HSE06 run on Ag2CrBr6 (R-3), atomically thin sheet, layer count 2 (remark: doubtful: the run may have ended in a false, metastable or unconverged electronic or spin state) finished: magnetization M = 0.22 μB per atom
HSE06 run on Hf2Ti2Ni4Si3Ge (Cm) finished: average bond length from Si to its 4 closest atoms = 2.447 Å, average bond length from Ge to its 4 closest atoms = 2.446 Å
HSE06+D3(BJ) run on Hf3ZrS6Se2 (P3m1), neutral antisite Zr on the Hf sublattice (site 3 of 3), pure-element reservoirs, 36-atom supercell (remark: doubtful: it includes the strain energy of another functional's geometry) finished: defect formation enthalpy ΔH_f = 0.04 eV
HSE06 run on B2 PdCu (Pm-3m), Re substituting for Cu, 1 in 16 finished: ΔE_sub = 1.45 eV
LDA run on Fe4Ni (R-3m), (10-11) face, thickness t = 8.4 Å finished: near-Fermi-level density of states (DOS, window half-width ≈ 0.2 eV) = 1.204 states/eV per atom, spin polarisation in the vicinity of the Fermi level = -68.43 %, largest atomic spin magnetic moment = 2.951 μ_B
PBEsol run on Ba4NiO6 (R-3c), neutral native Ni interstitial, 44-atom supercell finished: theoretical maximum gap around the Fermi energy = 0.264 eV, theoretical HOMO-LUMO gap = 0.264 eV
PBEsol run on Mg3BN3 (P4/mmm), (110) face, thickness t = 8.7 Å finished: theoretical min. direct gap = 0.892 eV
r2SCAN+D3(BJ)-ATM run on Nb6Mo5Ru (Immm), (001) face, thickness t = 20.3 Å finished: near-Fermi-level density of states (DOS, window half-width ≈ 0.2 eV) = 0.664 states/eV per atom